Computed values

At the PBEsol on r²SCAN+rVV10 geometries level, Ge-doped rock-salt MgO with 2 Mg vacancies (2 Ge for Mg in 16 formula units) (stress-free P4mm structure, most stable ordering found, pseudocubic frame with a ≤ b ≤ c) (remark: not checked against measurements) shows a mean Born effective charge of Mg along a of 1.94 e, a mean Born effective charge of Mg along b of 1.99 e, a mean Born effective charge of Mg along c of 1.99 e, a mean Born effective charge of Ge along a of 4.58 e, a mean Born effective charge of Ge along b of 3.27 e and a mean Born effective charge of Ge along c of 3.27 e.
According to PBEsol on r²SCAN+rVV10 geometries, (Al, Li)-codoped rock-salt MgO (1 Al and 1 Li replacing Mg, 16 formula units) (stress-free I4/mmm structure, most stable ordering found, pseudocubic frame with a ≤ b ≤ c) (remark: not checked against measurements) has a mean Born effective charge of Mg along a of 1.96 e, a mean Born effective charge of Mg along b of 1.96 e, a mean Born effective charge of Mg along c of 1.96 e, a mean Born effective charge of Li along a of 1.09 e, a mean Born effective charge of Li along b of 1.09 e and a mean Born effective charge of Li along c of 1.11 e.